First-principles data

HfO₂ (monoclinic, (001) orientation) on SiO₂ (amorphous), Hf atom (bonded to 6 O at 2.04 to 2.17 Å; 2.2 Å from the defect's centre; 6.2 Å into the monoclinic HfO2 from the other interface) at an O vacancy (charge +1; spin moment 1 μB; 5.9 Å into the monoclinic HfO2 from the interface) in a stack | PBEsol ΔSCF on HSE06 geometries (remark: atoms' shifts narrowly missed their lab check; one small model of the interface; includes a move of the unpaired electrons, which photoemission may not show; the frozen core made Hf's shifts 21% too large in test molecules) | Hf 4f ΔBE, final-state part (ref. mean line inside defect-free m-HfO₂): -0.27 eV